Calculated properties

At the r2SCAN+rVV10 level, GaNHF [P3m1] shows a calculated density of 4.27 g/cm³, a signed distance to the hull of all other phases (positive above) of 16 meV atom⁻¹ and a cohesive energy per atom of 4.15 eV/atom. According to r2SCAN+rVV10, CsYTe2 [R3m] has a calculated density of 5.08 g/cm³, a signed distance to the hull of all other phases (positive above) of 12 meV atom⁻¹ and a cohesive energy per atom of 4.19 eV/atom. At the PBEsol level, LiSr2RhH6 [Fm-3m] shows a calculated density of 4.39 g/cm³ and a density of states at the Fermi level of 0.30 per eV per atom. According to r2SCAN+rVV10, KTlCl2 [P4/mmm] has a calculated density of 4.89 g/cm³, a signed distance to the hull of all other phases (positive above) of 17 meV atom⁻¹ and a cohesive energy per atom of 3.21 eV/atom. At the r2SCAN level, Ba2LaTe2I3 [Pbam] shows a calculated density of 5.20 g/cm³, a signed distance to the hull of all other phases (positive above) of 87 meV atom⁻¹ and a cohesive energy per atom of 3.98 eV/atom. At the r2SCAN+rVV10 level, Rb2Ge2Si2O7 [P-3m1] shows a calculated density of 4.00 g/cm³, a signed distance to the hull of all other phases (positive above) of -21 meV atom⁻¹ and a cohesive energy per atom of 5.43 eV/atom. At the r2SCAN+rVV10 level, MgCN2 [I-42d] shows a calculated density of 3.52 g/cm³, a signed distance to the hull of all other phases (positive above) of 538 meV atom⁻¹ and a cohesive energy per atom of 5.03 eV/atom. At the r2SCAN+rVV10 level, BeSb2 [P-4m2] shows a calculated density of 5.98 g/cm³, a signed distance to the hull of all other phases (positive above) of 434 meV atom⁻¹, a cohesive energy per atom of 2.72 eV/atom and a density of states at the Fermi level of 0.54 per eV per atom. At the r2SCAN+rVV10 level, perovskite-type RbNbO3 [Amm2] shows a calculated density of 5.55 g/cm³, a signed distance to the hull of all other phases (positive above) of -58 meV atom⁻¹ and a cohesive energy per atom of 5.99 eV/atom. According to r2SCAN+rVV10, Zr3Al2C4 [R-3m] has a calculated density of 5.61 g/cm³, a cohesive energy per atom of 6.95 eV/atom and a density of states at the Fermi level of 0.234 per eV per atom. At the r2SCAN+rVV10 level, Cs2CaGeBr6 [Fm-3m] shows a calculated density of 4.07 g/cm³, a signed distance to the hull of all other phases (positive above) of 27 meV atom⁻¹ and a cohesive energy per atom of 3.39 eV/atom. At the r2SCAN level, Ba2Nb3SbO12 [P1] shows a calculated density of 5.76 g/cm³ and a cohesive energy per atom of 6.17 eV/atom.